First-principles data

At the optB88-vdW level, the (001) surface of PdBiTe (P213) (13.3 Å film) shows a density of states within about 0.2 eV of the Fermi energy of 0.480 states/eV per atom.
According to r2SCANh, In3WO3F3 (R3, #146) has an optical absorption threshold at 10 per micron of 2.882 eV, a reflectivity at 589 nm of 20.15 %, an index of refraction at 589 nm of 2.629, an extinction coefficient at 589 nm of 0.000, an index of refraction at 193 nm of 1.442 and an extinction coefficient at 193 nm of 0.977.
At the DFT-PBEsol level, VFe2Pt9 (P4/mmm, #123) shows a density of states within about 0.4 eV of the Fermi energy of 1.101 states/eV per atom, a spin polarisation near the Fermi level of -20.43 % and a highest spin moment of any atom of 3.350 μB.
According to DFT-PBEsol, Ba4SiGe (R-3m, #166) has a shear modulus (VRH average) of 10.66 GPa, a Hill-averaged Young's modulus of 27.69 GPa, an elastic stiffness coefficient c11 of 36.42 GPa, an elastic stiffness coefficient c12 of 14.47 GPa, an elastic stiffness coefficient c13 of 18.11 GPa and an elastic stiffness coefficient c33 of 32.56 GPa.